DFT results

formula; system; functional; remark; result
dissociation of adsorbed CH3CH2OH into adsorbed CH3CH2O and H on F-precovered Ru(0001) (11.8 F atoms per nm²); 1.02 nm² of surface per periodic cell; rev-vdW-DF2; this method missed its lab check on clean surfaces' barriers; "activation energy from the adsorbed reactant 2.04 eV; reverse barrier referenced to the products adsorbed separately 1.07 eV; TS energy vs. gas-phase reactant 0.48 eV; change in apparent activation energy relative to the clean surface, both measured from the gas phase 0.60 eV"
a-SiO2 slab with a surface OH concentration of 4.1 per nm²; "reaction O-H* + O-As(NMe2)2* → (O)2As(NMe2)* + HNMe2 (later ligand exchange; following O-H* + As(NMe2)3 → O-As(NMe2)2* + HNMe2; the grafted As is bonded to one O of the surface), calculated in a cell of 1.45 square nanometers"; HSE06-D3(BJ)//r2SCAN+rVV10; "one patch of a glass that a learned potential made; the saddle covers only part of the step"; computed HOMO–LUMO gap of the thin slab at the TS (including surface states) 4.37 eV